rhombohedral Cd₂NF (space group R3̄m), (112̄0) facet, slab thickness = 6.9 Å
functional: RPBE
work function: 3.9 eV

rhombohedral Al (space group R3̄m), (101̄1) facet, slab thickness = 17.5 Å
functional: r²SCAN+D4
work function: 4.2 eV
lab value: Al (fcc, Fm-3m): work function = 4.2 eV (photoelectric)

orthorhombic HfPtSi₂ (space group Pmn2₁), (100) facet, slab thickness = 8.2 Å
functional: PBEsol
work function: 4.3 eV

monoclinic NbMoSe₄ (space group Cm), nanosheet, 1 layer thick
functional: LDA
work function: 5.8 eV